DFT results

| Formula | Case | Theory | Remark | Minimum stable charge [e] |
|---|---|---|---|---|
| m-HfO2 | defect pair of silicon replacing hafnium and silicon replacing hafnium | HSE06 hybrid DFT | some electrons of Si_Hf–Si_Hf(-4) may be the host's own; Si_Hf–Si_Hf(-4) may not be converged; shallow levels aren't counted | -4 |